First-principles data

Fe5Ni (010) surface [Cmmm, orthorhombic], 7.8 Å thick film by GGA-PBE (remark: doubtful: it includes the strain energy of another functional's geometry) -> specific surface energy 2.5 J/m2
LaCuSb2 (100) surface [P4/nmm, tetragonal], 6.5 Å thick film by PBE+D3 (remark: doubtful: it includes the strain energy of another functional's geometry) -> specific surface energy 1.1 J/m2
Au (gold) [Fm-3m, cubic], (111) surface plane, 9.5 Å thick film by PBE+D4 (remark: doubtful: it includes the strain energy of another functional's geometry) -> specific surface energy 1.3 J/m2 [observed: Au (Fm-3m): mean surface energy = 1.35 J/m² (solid-vapor)]
2H-zinc selenide (10-10) surface, 6.9 Å thick film by LDA (remark: doubtful: it includes the strain energy of another functional's geometry) -> specific surface energy 0.5 J/m2 [observed: ZnSe (F-43m): surface energy = 0.6 J/m² ((110) face, fracture energy, fracture experiments)]
ordered Hf0.5Zr0.5Si2 (100) surface [Pmma, orthorhombic], 7.3 Å thick film by MACE-MPA-0 (machine-learned potential) -> specific surface energy 1.8 J/m2
LaLuO3 (lanthanum lutetium oxide) [P2_1/m, monoclinic], (010) surface plane, 7.5 Å thick film by GGA-PBE -> specific surface energy 0.9 J/m2
SnS (tin monosulfide) [Pnma, orthorhombic], (010) surface plane, 4.0 Å thick film by SevenNet-0 (machine-learned potential) -> specific surface energy 0.2 J/m2
omega-titanium (0001) surface, 7.5 Å thick film by MACE-MPA-0 (machine-learned potential) -> specific surface energy 2.4 J/m2 [observed: Ti (phase not stated): mean surface energy = 1.7 J/m² (high temperature, printed temperature unit doubtful)]